When a strontium atom occupying a cesium lattice site (5-fold site) in Cs3MnO3 (space group P1, triclinic) (1 of 12 replaced) is calculated with DFT (r2SCAN), the cell length a is 7.127 Å, the b lattice parameter is 7.216 Å, the length of lattice vector c is 7.237 Å, the average bond length at the dopant site (5 nearest neighbors) is 2.547 Å and the relative change in volume per atom is -1.703 %.
We ran DFT (r2SCAN) on Se substituting for As (next to 1 Al and 3 Ga) in Ga2Al4N3As3 (space group P3m1) (1 in 9) and found that its cell length a is 3.567 Å, its length of lattice vector c is 17.81 Å, its average bond length at the dopant site (4 nearest neighbors) is 2.448 Å and its relative change in volume per atom is 0.935 %.
When CdZn2O3 (space group Cc, monoclinic) is calculated with DFT (r2SCAN), the cell length a is 5.761 Å, the b lattice parameter is 10.08 Å and the length of lattice vector c is 5.713 Å.
We ran DFT (r2SCAN) on a chlorine atom occupying a sulfur lattice site (next to 3 Cd and 1 Zn) in ordered Cd0.875Zn0.125S0.25Se0.75 (space group Pm, monoclinic) (1 of 4 replaced) and found that its cell length a is 7.407 Å, its b lattice parameter is 4.270 Å, its length of lattice vector c is 14.20 Å, its average bond length at the dopant site (4 nearest neighbors) is 2.747 Å and its relative change in volume per atom is 1.971 %.
We ran DFT (r2SCAN) on a tin atom occupying an aluminum lattice site in ordered In0.5Al0.5S (space group Ima2, orthorhombic) (1 of 8 replaced) and found that its cell length a is 6.922 Å, its b lattice parameter is 9.273 Å, its length of lattice vector c is 6.146 Å, its average bond length at the dopant site (4 nearest neighbors) is 2.559 Å and its relative change in volume per atom is 2.904 %.
When Cd3Zn3S4Se2 (space group Cm) is calculated with hybrid DFT (HSE06), the cell length a is 17.64 Å, the b lattice parameter is 4.041 Å, the length of lattice vector c is 8.173 Å, the density is 4.801 g/cc, the average distance from each atom to its closest neighbor is 2.417 Å and the interaxial angle β in the conventional cell is 103.4 deg.
We ran DFT (PBEsol) on Ca5H5BrCl9 (space group P1, triclinic) (two solute atoms near each other) and found that its cell length a is 10.78 Å, its b lattice parameter is 10.94 Å, its length of lattice vector c is 11.01 Å and its shortest Br–Br distance is 3.954 Å.
We ran r2SCAN+D3(BJ) on a niobium atom occupying a tantalum lattice site in HfZrTaSe6 (space group P3m1, trigonal) (1 of 4 replaced) and found that its cell length a is 3.677 Å, its length of lattice vector c is 18.59 Å, its average bond length at the dopant site (6 nearest neighbors) is 2.645 Å and its relative change in volume per atom is 0.069 %.